Computed values

Q: What does r2SCAN on HSE06 geometries give for Ge on Al's site next to Zn on Al's site in alpha-Al2O3 in R-3c (charge +1, spin 1/2, about C1 symmetry, nucleus: O with 3 Al at 1.86 to 1.96 Å and 1 Zn at 2.08 Å, with the most spin) (remark: in a test radical the isotropic part was over 25% off the all-electron value)?
A: The isotropic ¹⁷O hyperfine constant A_iso is -31.5 MHz and the uniaxial hyperfine constant b of the oxygen-17 nucleus (A∥ = a + 2b) is -30.3 MHz.

Q: What does DD-PBE0 on HSE06 geometries give for a Mg substitutional on Zr complexed with a vacant O site in baddeleyite (ZrO2) (charge +1, spin 1/2, on the O site with 3 Zr at a mean 2.09 Å, about C1 symmetry, nucleus: O with 1 Mg at 2.19 Å and 2 Zr at 2.21 to 2.31 Å, with the most spin) (remark: this charge is never the stable one)?
A: The isotropic ¹⁷O hyperfine constant A_iso is -40.6 MHz, the uniaxial hyperfine constant b of the oxygen-17 nucleus (A∥ = a + 2b) is -122 MHz, the ¹⁷O quadrupolar coupling constant CQ is -14.0 MHz and the site spin magnetisation (Voronoi-cell integration) is 0.820 electrons.

Q: What does HSE06 give for a Tc substitutional on Hf in monoclinic HfO2 in P2_1/c (charge 0, spin 3/2, about C1 symmetry, nucleus: O with 1 Tc at 1.97 Å and 2 Hf at 2.08 to 2.09 Å, 1.97 Å from the atom with the most spin)?
A: The isotropic ¹⁷O hyperfine constant A_iso is -1.11 MHz, the uniaxial hyperfine constant b of the oxygen-17 nucleus (A∥ = a + 2b) is 2.96 MHz, the ¹⁷O quadrupolar coupling constant CQ is -3.18 MHz, the asymmetry of the EFG tensor is 0.63, the site spin magnetisation (Voronoi-cell integration) is 0.073 electrons and the integrated p spin density inside the atomic PAW sphere is 0.034 electrons.